Computed values

With r2SCAN+rVV10, we obtain for CaCl5CsHg in C2/c a mean Cs Bader volume of 37.9 Å3, a mean Ca Bader volume of 13.2 Å3, a mean Hg Bader volume of 25.3 Å3 and a mean Cl Bader volume of 35.1 Å3.
With r2SCAN+U, we obtain for Rb2Mn3O4 in C2/c a mean Rb Bader volume of 24.1 Å3, a mean Mn Bader volume of 12.2 Å3 and a mean O Bader volume of 16.0 Å3.
With DFT-r2SCAN, we obtain for CaO6RhRu in P-31c a mean Ca Bader volume of 12.5 Å3, a mean Rh Bader volume of 10.5 Å3, a mean Ru Bader volume of 9.6 Å3 and a mean O Bader volume of 13.5 Å3.
With DFT-r2SCAN, we obtain for Au3Zn8 in C2/m a mean Au Bader volume of 20.7 Å3 and a mean Zn Bader volume of 12.6 Å3.
With r2SCAN+U, we obtain for FeO6RhTe in P42nm a mean Fe Bader volume of 7.5 Å3, a mean Rh Bader volume of 11.7 Å3, a mean Te Bader volume of 8.8 Å3 and a mean O Bader volume of 11.6 Å3.
Calculations on ClLi20P3S23Si3 in Pm with DFT-r2SCAN yield a mean Li Bader volume of 3.8 Å3, a mean Si Bader volume of 5.6 Å3, a mean P Bader volume of 10.2 Å3, a mean S Bader volume of 34.7 Å3 and a mean Cl Bader volume of 31.1 Å3.
With DFT-r2SCAN, we obtain for AgFeLa3 in C2/m a mean La Bader volume of 30.6 Å3, a mean Fe Bader volume of 22.9 Å3 and a mean Ag Bader volume of 32.5 Å3.
Calculations on AuGeKS3 in P21/c with r2SCAN+rVV10 yield a mean K Bader volume of 21.2 Å3, a mean Au Bader volume of 26.4 Å3, a mean Ge Bader volume of 12.9 Å3 and a mean S Bader volume of 29.0 Å3.
With DFT-r2SCAN, we obtain for Ca2O3Rh in Immm a mean Ca Bader volume of 11.5 Å3, a mean Rh Bader volume of 15.6 Å3 and a mean O Bader volume of 13.0 Å3.
With DFT-r2SCAN, we obtain for Ag8ZnAl4 in C2/m a mean Ag Bader volume of 18.7 Å3, a mean Zn Bader volume of 14.4 Å3 and a mean Al Bader volume of 11.8 Å3.
With DFT-r2SCAN, we obtain for AsN2S2Y6 in C2/m a mean Y Bader volume of 17.6 Å3, a mean As Bader volume of 30.9 Å3, a mean N Bader volume of 18.0 Å3 and a mean S Bader volume of 26.1 Å3.
With DFT-r2SCAN, we obtain for Co5Ir3 in C2/c a mean Co Bader volume of 10.1 Å3 and a mean Ir Bader volume of 15.8 Å3.
Calculations on Br6CaCsY in P-31c with r2SCAN+rVV10 yield a mean Cs Bader volume of 40.5 Å3, a mean Ca Bader volume of 13.7 Å3, a mean Y Bader volume of 14.8 Å3 and a mean Br Bader volume of 43.8 Å3.
With r2SCAN+rVV10, we obtain for BiLaPd in P63/mmc a mean La Bader volume of 23.1 Å3, a mean Pd Bader volume of 24.3 Å3 and a mean Bi Bader volume of 31.5 Å3.
Calculations on orthorhombic perovskite LaNO2Ti in Imma with DFT-r2SCAN yield a mean La Bader volume of 17.7 Å3, a mean Ti Bader volume of 6.9 Å3, a mean O Bader volume of 11.7 Å3 and a mean N Bader volume of 13.2 Å3.
Calculations on Au6SrZn6 in Immm with DFT-r2SCAN yield a mean Sr Bader volume of 16.4 Å3, a mean Au Bader volume of 21.8 Å3 and a mean Zn Bader volume of 12.6 Å3.